Computed values

La$_{2}$ThIn [P4/mmm] / DFT (PBEsol) / volume: 29.9 Å³ per atom
YP$_{2}$O$_{6}$F [I$\bar{4}$2d] / r2SCAN meta-GGA / volume: 15.6 Å³ per atom
K$_{3}$SbSe$_{3}$S [Cmc2$_{1}$] / r2SCAN+rVV10 / volume: 30.7 Å³ per atom
KGaAs [P4/nmm] / r2SCAN meta-GGA / volume: 27.1 Å³ per atom